{"compound": "the gas-phase dissociative electron attachment e⁻ + MoCl4(NH2) → MoCl4 + NH2⁻", "method": "CCSD(T)//ωB97X-D3(BJ)", "remark": "not checked against measurements; some of this molecule's thresholds have a large triples correction", "thermochemical threshold at 0 K [eV]": 1.53}
{"compound": "the gas-phase ion-pair formation e⁻ + SeCl(NH2) → Se(NH2)⁺ + Cl⁻ + e⁻", "method": "ωB97M-V//ωB97X-D3(BJ)", "remark": "not checked against measurements; spin-contaminated", "thermochemical threshold at 0 K [eV]": 7.50}
{"compound": "gas-phase reaction e + HI → H⁺ + I + 2e", "method": "r2SCAN-D4//ωB97X-D3(BJ)", "remark": "not checked against measurements", "thermochemical threshold at 0 K [eV]": 16.58}
{"compound": "the gas-phase dissociative electron attachment e⁻ + furan → C4H3O (SMILES [c]1ccoc1) + H⁻", "method": "CCSD(T)//ωB97X-D3(BJ)", "remark": "not checked against measurements", "thermochemical threshold at 0 K [eV]": 4.39}
{"compound": "gas-phase dissociative electron attachment e⁻ + RhCp(OH2) → Rh(OH2)⁻ (as loosely held pieces) + Cp", "method": "r2SCAN-D4//ωB97X-D3(BJ)", "remark": "not checked against measurements", "thermochemical threshold at 0 K [eV]": 2.36}
{"compound": "gas-phase ion-pair dissociation e⁻ + SbH₂Br → SbHBr⁺ + H⁻ + e⁻", "method": "r2SCAN-D4//ωB97X-D3(BJ)", "remark": "not checked against measurements", "thermochemical threshold at 0 K [eV]": 10.33}
{"compound": "gas-phase ion-pair dissociation e⁻ + RuHF₃ → RuF₃⁺ + H⁻ + e⁻", "method": "CCSD(T)//ωB97X-D3(BJ)", "remark": "not checked against measurements; a ground state's spin is unsure", "thermochemical threshold at 0 K [eV]": 12.29}
{"compound": "gas-phase ion-pair formation e⁻ + PMe2(NHMe) → PMe2⁻ + NHMe⁺ (rearranged) + e⁻", "method": "CCSD(T)//ωB97X-D3(BJ)", "remark": "not checked against measurements", "thermochemical threshold at 0 K [eV]": 8.55}